| Formula | Symmetry | System | Method | Remark | Result |
|---|---|---|---|---|---|
| MoTiBa₂O₆ | Fm3̄m | V_Ti⁰ defect, 40-atom supercell | HSE | doubtful | average DOS within approximately ±0.4 eV of the Fermi level 0.145 states/eV per atom |
| SnAg₂BaS₃Se | P1 | P_Se defect, 1 of 4 replaced | r²SCAN | - | cell parameter a 6.446 Å; length of lattice vector b 6.431 Å; unit-cell parameter c 6.504 Å; mean distance between the dopant and its 2 nearest neighbours 2.433 Å; lattice volume change on a per-atom basis -1.670 % |
| BiCdCsBr₆ | P312 | - | r²SCAN | - | atomic volume 42.0 Å^3/atom |
| Cd₂Mg₂S₃Se | Pmmm | - | HSE | - | atomic volume 19.8 Å^3/atom |